{"formula": "monoclinic AlInGa₆As₈", "sg": "Pm, No. 6", "xc": "PBE+D3", "remark": "doubtful: it includes the strain energy of another functional's geometry", "energy relative to the composition-weighted average of InGa₃As₄ and AlGa₃As₄ in their R3m forms [meV atom⁻¹]": -1.018}